Calculated properties

derived from the Boltzmann equation for a metal (on r²SCAN's electron-phonon coupling, with PBEsol's spin-orbit correction) run on Sc5SiTe5 (C2/m) finished: phonon-limited mass resistivity at 300 K = 198.0 μΩ cm g/cm³